Crystal	Symmetry	System	Functional	Result
Rb2TiCl4Br2	I4/m, No. 87	lattice parameters set to Rb2ZrCl4Br2 values	PBEsol	lowest Γ-point phonon frequency excluding acoustic modes (imaginary reported as negative) 21.90 cm^-1
K2CdSnBi2	P3m1, No. 156	-	r2SCAN	formation energy per atom -0.31 eV per atom
Mg2HgZnTe4	Pmm2, No. 25	-	PET-OMat-S (machine-learned potential)	atomic volume 33.8 Å³ per atom
Rb2LiAlF6	P-3m1, No. 164	-	AM05	calculated energy band gap 6.96 eV